Simulation summary

rev-vdW-DF2 gives WTiSSe3 (space group C2/m) (at 0.5 GPa) a DOS near EF (about ±0.4 eV) of 0.615 states/eV per atom.
PBEsol predicts that MgNi₉Y₂ (space group R3m) (+0.75% biaxial strain in the (10-10) plane) has a DOS near EF (about ±0.4 eV) of 1.028 states/eV per atom, a spin polarization near EF of -15.79 %, a maximum site-projected spin moment of 0.215 Bohr magnetons, an energy relative to the unstrained structure of 1.185 meV per atom and a mean biaxial stress (tension positive) of 1.821 GPa.
vdW-DF2 predicts that Hf₂S₈TaV (space group P3m1) (on the lattice of Hf2TaZrS8) (remark: doubtful) has a DOS near EF (about ±0.4 eV) of 0.455 states/eV per atom.
HSE03 predicts that Al₁₂NbTiW₂ (space group Pmmm) (+1.5% uniaxial strain along [100]) has a DOS near EF (about ±0.4 eV) of 0.271 states/eV per atom.
rev-vdW-DF2 predicts that Ge5S4Se6 (space group P3m1) has a DOS near EF (about ±0.4 eV) of 0.287 states/eV per atom.
PBEsol predicts that CuGa₁₂Nb₈Ni₃ (space group R3̄m) has a DOS near EF (about ±0.4 eV) of 0.475 states/eV per atom.
r2SCAN gives Co₁₀NbW (space group P312) a DOS near EF (about ±0.4 eV) of 1.015 states/eV per atom, a spin polarization near EF of -57.38 % and a maximum site-projected spin moment of 1.638 Bohr magnetons.
r²SCAN+SOC predicts that Ru₃Ta₈Zn (space group P4/mmm) (at 12 GPa) has a DOS near EF (about ±0.4 eV) of 0.676 states/eV per atom.
optB86b-vdW gives Cu₇Pd₂Sn₃ (space group Imm2) a DOS near EF (about ±0.4 eV) of 0.321 states/eV per atom.
GFN1-xTB (tight binding) gives CGe₁₃Si₂ (space group P3m1) (+2% biaxial strain in the (0001) plane, other dimensions held) a DOS near EF (about ±0.4 eV) of 0.140 states/eV per atom, an energy relative to the unstrained structure of 10.29 meV per atom and a mean biaxial stress (tension positive) of 3.426 GPa.
EV93 predicts that CdCo₆Li₂Si₃ (space group Cmmm) (remark: doubtful: the average over energy may be far from the value at the Fermi level itself, and can even change the other way) has a DOS near EF (about ±0.4 eV) of 0.628 states/eV per atom.
v2-sregTM gives Ag₂O₄Sc (space group I4₁/a) (+1.5% uniaxial strain along [001]) (remark: doubtful: the average over energy may be far from the value at the Fermi level itself, and can even change the other way) a DOS near EF (about ±0.4 eV) of 0.516 states/eV per atom.
mBEEF gives Al₄CuO₈Zn (space group F4̄3m) (at 8 GPa) a DOS near EF (about ±0.4 eV) of 0.221 states/eV per atom, a spin polarization near EF of -97.65 % and a maximum site-projected spin moment of 0.656 Bohr magnetons.
SOGGA predicts that SSeTi₂ (space group P3̄m1) has a DOS near EF (about ±0.4 eV) of 0.672 states/eV per atom.
rev-vdW-DF2 gives V4SeTe7 (space group P3m1) a DOS near EF (about ±0.4 eV) of 0.588 states/eV per atom, a spin polarization near EF of -18.01 % and a maximum site-projected spin moment of 0.874 Bohr magnetons.
PBEsol predicts that CoGe₈IrPd₂ (space group C2) (at 6 GPa) has a DOS near EF (about ±0.4 eV) of 0.292 states/eV per atom.